{"compound": "4H-SiC", "space_group": "P63mc", "system": "N on C's site next to interstitial N, on the quasi-cubic site of C, net spin 1 μB at charge +1 and 0 μB at charge 0, in a metastable form at charge 0", "method": "DD-r²SCAN", "remark": "it has rearranged away from the named sites", "trap level Et − Ev (0/+1) [eV]": 1.73, "trap depth Ec − Et (0/+1) [eV]": 1.78}
{"compound": "Mn adatom on a freestanding 2H-WS2 monolayer", "method": "rev-vdW-DF2", "remark": "its spin or shape changed in this method; such values missed their lab check", "trap level Et − Ev (0/+1) [eV]": 1.01, "trap depth Ec − Et (0/+1) [eV]": 0.85, "Fermi-level position of the +1/0 charge-state transition, with the vacuum level as zero [eV]": -4.92}
{"compound": "w-aluminum nitride", "system": "(B_Al–Ca_Al) defect complex, lowest-energy configuration for each charge state", "method": "r2SCAN meta-GGA", "remark": "not checked against measurements", "trap level Et − Ev (0/+1) [eV]": 0.08, "pressure coefficient of the (+1/0) charge transition level with respect to the valence band edge [meV/GPa]": 0, "pressure derivative of the (+1/0) level depth below the conduction-band minimum [meV/GPa]": 42}
{"compound": "sphalerite-type cadmium telluride", "system": "Sn_Cd center", "measured": "CdTe (F-43m): defect level above the valence band = 0.8 eV (for Sn, deep donor, Sn2+/3+ level), defect level below the conduction band = 0.85 eV (for Sn, deep donor, Cd site)", "method": "r²SCAN+rVV10 with HSE06 band edges", "remark": "spin-orbit coupling matters here, and is left out", "trap level Et − Ev (+1/+2) [eV]": 0.57, "trap depth Ec − Et (+1/+2) [eV]": 1.00, "trap level Et − Ev (0/+1) [eV]": 0.98, "trap depth Ec − Et (0/+1) [eV]": 0.59}
{"compound": "Ag_Mo point defect in suspended monolayer 2H-MoSe2", "method": "rev-vdW-DF2", "remark": "such values missed their lab check", "trap level Et − Ev (-2/-1) [eV]": 1.87, "trap depth Ec − Et (-2/-1) [eV]": -0.37, "Fermi-level position of the -1/-2 charge-state transition, with the vacuum level as zero [eV]": -3.67}
{"compound": "quartz (silicon dioxide)", "space_group": "P3_221", "system": "(F_O–H_i) defect complex, total magnetization (μB): 1 for q = +1, 0 for q = 0", "method": "HISS", "remark": "one charge is never the lowest (negative U); this method missed its lab check", "trap level Et − Ev (0/+1) [eV]": 1.88, "trap depth Ec − Et (0/+1) [eV]": 7.09}
{"compound": "Mg3CdTe4", "space_group": "P-43m", "system": "interstitial Si, an ordered alloy", "method": "G0W0 from r²SCAN + r²SCAN+rVV10 relaxation energies", "remark": "a lower state may be missing; spin-orbit coupling matters here, and is left out; the host's gap may be too narrow; not converged with the cell's size; not checked against measurements", "trap level Et − Ev (+1/+2) [eV]": 1.59, "trap level Et − Ev (0/+1) [eV]": 1.74, "trap level Et − Ev (-1/0) [eV]": 2.87}
{"compound": "baddeleyite (zirconium dioxide)", "system": "Ir_Zr center, total magnetization (μB): 1 for q = 0, 0 for q = -1", "method": "DD-r²SCAN", "trap level Et − Ev (-1/0) [eV]": 2.97, "trap depth Ec − Et (-1/0) [eV]": 3.04}